Simulation summary

Calculations on the vacancy–boron complex (V_Ga–B_Ga) in zinc-blende GaAs (#216) (charge -1, spin 1, about Cs symmetry, nucleus: As with 4 Ga at 2.45 to 2.48 Å, 7.9 Å from the atom with the most spin, mean of 2 alike) with r2SCAN on HSE06 geometries (remark: the isotropic part lacks core polarization; in a test radical the isotropic part was over 25% off the all-electron value) yield a ⁷⁵As isotropic hfcc of 11.2 MHz and a ⁷⁵As anisotropic HFCC (A∥ − A_iso)/2 of 8.35 MHz.